First-principles data

Calculations on orthorhombic Sr$_2$CuZn [Amm2] with HISS+SOC yield a computed VBM–CBM gap of 0.00 eV. With r2SCAN-L, we obtain for orthorhombic WPd$_2$ [Immm] (+3% isotropic strain within the (001) plane) a N(E) within ~0.2 eV of E$_F$ of 0.616 states/eV per atom, a mean Fermi speed of 4.941 10⁵ m/s, an E$_{strain}$ of 35.95 meV per atom and a mean in-plane stress (negative in compression) of 12.41 GPa. With DFT (LDA), we obtain for cubic Sr2ScRuO6 (strontium scandium ruthenium oxide) [Fm-3m, cubic] (same cell size and shape as Ba2ScRuO6) a magnetic moment per atom of 0.17 μB per atom. Calculations on Ru2Rh4In5Ga [I4mm] with DFT-PBEsol yield a N(E) within ~0.4 eV of E$_F$ of 0.427 states/eV per atom, a Hill-averaged shear modulus G$_H$ of 75.76 GPa, an E$_{VRH}$ of 199.8 GPa, a highest zone-center phonon frequency of the computed cell of 233.1 cm⁻¹, an E$_{mix}$ (ref. RuRh$_2$Ga$_3$ and RuRh$_2$In$_3$, both P4/mmm) of 22.26 meV per atom and a VRH Poisson's ratio of 0.319. With Hartree-Fock, we obtain for monoclinic Cu$_2$AlGaI$_8$ [C2] a polycrystalline transverse sound velocity of 0.927 km/s and a Θ$_D$ (elastic) of 82.01 K. With DFT-r2SCAN, we obtain for InAlO3 [R3c] an electron band mass of 0.31 mₑ. Calculations on rhombohedral Sc$_2$Ga$_2$AlN$_5$ [R3m] with DFT-r2SCAN yield an electron band mass of 0.25 mₑ. Calculations on CaAl2Ge2O8 [P-3] with DFT-HSE06 yield an electron band mass of 0.44 mₑ. Calculations on rhombohedral Li$_8$SF$_6$ [R$\bar{3}$] with LDA+U (remark: doubtful) yield a harmonic average of the effective mass of holes over crystal directions of 5.834 mₑ. With mBEEF, we obtain for zincblende gallium antimonide (-1% isotropic strain within the (001) plane) an E$_{strain}$ of 0.746 meV per atom and a mean in-plane stress (negative in compression) of -0.617 GPa. Calculations on rhombohedral ZnIn$_4$N$_4$S [R3m] (-1% isotropic strain within the (0001) plane) with DFT-r2SCAN yield a lowest optical phonon frequency at Γ (imaginary shown as negative) of 42.44 cm⁻¹. Calculations on tetragonal FeMn$_4$ [I4/m] with PBEsol+DMFT yield a long-time d-shell moment in the paramagnet (maximum over sites) of 0.715 Bohr magnetons, a maximum instantaneous local moment of a d shell of 2.162 Bohr magnetons and a mass enhancement m*/m of 1.887.